Compound, Symmetry, System, Method, Remark, Surface energy σ [J m-2]
Ca2AuO2Br(11-20) surface, R-3m, 7.5-Å-thick slab, MACE-MPA-0 (machine-learned potential), -, 0.7
MoRu6Al5, Immm, "(001) surface, 12.7 Å film", GGA-PBEsol, -, 2.5
Sc2Co2Zn(100) surface, Immm, 5.9-Å-thick slab, r²SCAN, -, 1.9
CuPSe, Pnma, "(001) surface, 8.0 Å film", HSE06, doubtful: it includes the strain energy of another functional's geometry, 1.1